DFT results

At the one-shot HSE06 on r2SCAN+rVV10 orbitals and geometries level, a free-standing (-111) film of 6 cation layers cut from monoclinic (P21/c) Hf0.5Zr0.5O2 (Hf and Zr in alternate planes, bare, doped with 2 Ga for Hf and 1 O vacancy per 44 Å² cell, dopants in the outermost cation layer) (remark: the same calculation in r2SCAN+rVV10 missed its lab check) shows a segregation energy of Ga from the film's middle, negative if favorable of -0.778 eV per Ga.
According to PBEsol on r2SCAN+rVV10 geometries, a free-standing (110) film of 6 cation layers cut from rutile (P42/mnm) TiO2 (2×1 cell, bare, doped with 2 Ga for Ti and 1 O vacancy per 38 Å² cell, dopants in the outermost cation layer) (remark: the same calculation in r2SCAN+rVV10 missed its lab check) has a segregation energy of Ga from the film's middle, negative if favorable of -0.274 eV per Ga.